crystal & space group & system & method & remark & result & experimental value \\
\hline
LaPtGe$_2$ & Immm & - & r2SCAN & - & net magnetization 0.00 μB/atom & - \\
Ba$_4$Pd$_3$Cu$_3$ & R3m & spin-orbit: if heavy & r2SCAN & - & r2SCAN electron-phonon resistivity at room temperature in the lowest-resistivity direction, including any SOC correction 15.97 uOhm cm; ratio of worst-direction to best-direction resistivity in r2SCAN, after any SOC correction 2.45; electrical resistivity due to phonon scattering at 77 K in the Ziman approximation, using r2SCAN with any correction for spin-orbit interaction 4.23 uOhm cm; phonon-limited TCR at room temperature (r2SCAN, including any SOC correction) 0.343 % per K; Drude momentum relaxation time of electrons at room temperature in r2SCAN, with any spin-orbit coupling correction included 22.0 fs; r2SCAN plasma frequency 3.34 eV & - \\
Ag4WO5 & I-4 & - & r²SCAN+U & - & average volume per atom 16.9 Å3/atom & - \\
CuW$_2$O$_6$ & R32 & - & r2SCAN & - & spectral width of the hyperbolic region 0.00 eV; metric chroma (C*) 17; CIELAB L* 56; redness (a*) 0.00; color coordinate b* 17; minimum ħω_p over polarizations 3.93 eV & - \\
Fe$_2$O$_3$ & I4$_1$/amd & - & r²SCAN+U & - & computed direct band gap 2.26 eV & Fe2O3 (corundum, R-3c): smallest direct gap 2.58 eV (photoelectrochemical spectral response) \\
YbBe$_2$P$_2$ & P$\bar{3}$m1 & - & r²SCAN+rVV10 & - & net magnetization 0.00 μB/atom & - \\
TiTa & P4/nmm & - & r2SCAN & - & bulk modulus 137 GPa & - \\
IrGaSi & Aea2 & temperature: 900, bands: hse06, carriers: electrons, doping: 19 & perturbation theory (r²SCAN) & - & high-frequency dielectric constant ε$_∞$ used in the AMSET calculation 20.3 & - \\
Ba$_2$CeGeO$_6$ & Fm$\bar{3}$m & - & PBEsol & - & average volume per atom 14.2 Å3/atom & - \\
BaCu & P6$_3$/mmc & - & r²SCAN+rVV10 & - & bulk modulus 18 GPa & - \\
LiGa$_2$ & P6$_3$/mmc & - & r2SCAN & - & line resistivity at 8 nm linewidth and 300 K (square cross-section, r2SCAN) 16.3 uOhm cm & - \\
Zn$_2$SnSi$_2$As$_2$Se & P$\bar{4}$m2 & - & HSE06 & without spin-orbit coupling & computed VBM–CBM gap 0.08 eV & - \\